Q: What does r2SCAN + Boltzmann transport with a constant mean free path give for Cu₂CaSr₂TlO₇ (P4/mmm, #123) (structure optimized with r2SCAN) (remark: this method missed its lab check; so anisotropic that a polycrystal's value can lie far from the mean)?
A: The apparent carrier density 1/(e·abs(⟨RH⟩)) at 295 K is 0.757 ×10²² cm⁻³ and the Hall mobility per nm of mean free path at 295 K is 2.17 cm²/(V s).

Task: estimate the DFT-LDA result for monoclinic (P21/c) HfO2 with Si on 6.25% of the cation sites and Ce on 6.25% of the cation sites (stress-free, one quasi-random Hf28Si2Ce2O64 cell) (remark: not checked against measurements).
Answer: ⟨ε∞⟩ 5.02

Task: estimate the ωB97M-V//ωB97X-D3(BJ) result for the gas-phase dissociation GeCl3(OSiMe3)⁻ → GeCl2(OSiMe3)⁻ + Cl (remark: not checked against measurements).
Answer: dissociation energy (T = 0 K) 1.91 eV

Q: What does r²SCAN give for the (100) 180° domain wall in orthorhombic Pca21 Zr₀.₇₅Hf₀.₂₅O₂ (with the tetragonal pattern kept and the polar layers in register, cations ordered with one Hf in each 12-atom cell) (remark: not checked against measurements)?
A: The wall energy is 206.8 mJ/m², the barrier for the whole wall to move one step, with oxygen staying in its cation tetrahedron is 97.4 mJ/m² and the ΔP across the domain wall with O confined to its cation tetrahedron is 103.6 μC/cm².

Q: What does r²SCAN give for a freestanding [010]-oriented nanowire, 0.75 nm in diameter, of rhodium silicide (Pnma, #62) (modeled as a periodic Rh₅Si₅ cell of 10 atoms) (remark: magnetic here, unlike the bulk, perhaps spuriously; functionals differ widely on its moments; its moments gain little, and may vanish with more k-points)?
A: The Fermi-level DOS per atom is 0.434 states/(eV atom).

Q: What does transition-state theory with Eckart tunneling on ωB97M-V//ωB97X-D3(BJ) give for the gas-phase reaction HN(CH3)2 + Si(CH3)(OSiH3)3 → CH4 + Si(OSiH3)3(N(CH3)2) (second reactant: a molecular model of a methyl; surface modeled: a low-k organosilicate) (remark: not checked against measurements)?
A: The log10 of the per-collision reaction probability at 100 °C in the high-pressure limit is -29.4, the log10 of the per-collision reaction probability at 200 °C in the high-pressure limit is -24.4, the log10 of the per-collision reaction probability at 300 °C in the high-pressure limit is -21.0 and the log10 of the per-collision reaction probability at 400 °C in the high-pressure limit is -18.6.

Task: estimate the r2SCAN+rVV10 result for a 2-atom Ti cluster on TiN(111) capped by 1 ML F occupying the N sites of the following layer (minimum-energy geometry found, adsorbate–surface reaction allowed) (remark: it reacts with the surface, and a lower structure may well be missing; an idealized termination).
Answer: minimum Ti–Ti distance within the cluster 2.70 Å, shortest adsorbate–F(surface) distance 1.84 Å, cluster net charge from Bader analysis 1.83 e, sum of the Hirshfeld spin moments of the cluster atoms 1.6 μ_B and binding energy of the cluster to the surface, relative to the free cluster in the same frozen geometry (positive if bound) 5.34 eV

Task: estimate the r²SCAN result for an In atom (with a share of the trapped electrons; neighbours O at 2.09, 2.19, 2.29 and 2.38 Å; nearest metal In at 2.87 Å; 1.55 Å from the defect) at an O vacancy (charge 0; the missing O was bonded to 2 In and 1 Ga; nearest metals In at 1.6 Å, In at 1.8 Å, Ga at 2.2 Å, Ga at 3.6 Å and Ga at 3.7 Å) in indium gallium oxide (amorphous, 1 In per 1 Ga) (remark: a learned potential made the glass).
Answer: defect-induced increase in the s-electron population of the atom's sphere 0.12

Task: estimate the r2SCAN-D4//ωB97X-D3(BJ) result for the gas-phase dissociative electron attachment e⁻ + TaMe5 → TaMe4⁻ + CH3 (remark: not checked against measurements).
Answer: 0 K thermochemical threshold energy 2.11 eV

Task: estimate the ωB97M-V//ωB97X-D3(BJ) result for the gas-phase dissociative ionization e⁻ + Nb(O)H2 → Nb(O)H⁺ + H + 2 e⁻ (remark: not checked against measurements).
Answer: 0 K thermochemical threshold energy 10.45 eV

Q: What does r2SCAN+rVV10 give for B-substituted wurtzite AlN (16.7% cation-site substitution) ((0001) film, +2% biaxial strain, one Al₄₀B₈N₄₈ SQS) (remark: not checked against measurements)?
A: The open-circuit longitudinal sound velocity along the c axis is 10.99 km s⁻¹.

Q: What does HSE06 ΔSCF on r2SCAN geometries give for C on Ge's site next to interstitial H in diamond-cubic Ge (Fd-3m) (at the measured lattice, charge -1, atom: Ge with 1 C at 2.05 Å and 3 Ge at 2.46 to 2.50 Å, 2.0 Å from the defect) (remark: such values missed their lab check; one k-point can split like atoms by about 0.3 eV)?
A: The Ge 2p core-level shift relative to the perfect crystal is 0.07 eV.

Q: What does r2SCAN-D4//PBE0-D3(BJ) give for the gas-phase reaction Pt(CH3)2(cod) → Pt(CH3)(cod) + CH3 (cod: 1,5-cyclooctadiene) (remark: not checked against measurements)?
A: The molar enthalpy of reaction at 298 K is 280.3 kJ mol⁻¹.

Task: estimate the rev-vdW-DF2 result for Cu_3/AlN(101̄0) (clean surface) (lowest-energy structure found, unreacted with the surface) (remark: the same calculation in r2SCAN+rVV10 missed its lab check).
Answer: energy per atom to break the cluster up completely into isolated adatoms on the surface 0.59 eV, detachment energy of one atom to an isolated adatom 0.77 eV, energy per atom above the bulk-metal reference 0.87 eV and energy released per atom on forming the adsorbed cluster from free gas-phase atoms (positive if exothermic) 2.73 eV

Task: estimate the CCSD(T)//ωB97X-D3(BJ) result for the gas-phase addition MoO2I2 + HI → MoO(OH)I3 (remark: not checked against measurements; part of the path wasn't followed, so the barrier may be higher; its basis overbinds saddles with such heavy atoms, so the barrier is probably too low).
Answer: ΔH‡ (298 K, singlet path, vs. separated reactants) 57.4 kJ mol⁻¹

Task: estimate the r2SCAN on r2SCAN+rVV10 geometries result for a substrate-free ZrO₂ film 8 cation layers thick, cut parallel to the (100) plane of the tetragonal P42/nmc crystal (indexing cell 3.6 Å × 3.6 Å × 5.2 Å, H₂O uptake of 5 per 37 Å² per side) (remark: the same calculation in r2SCAN+rVV10 missed its lab check; rough, as the bare film leaves this phase).
Answer: ΔE per adsorbed H₂O with respect to the clean film (negative when adsorption is favored) -0.961 eV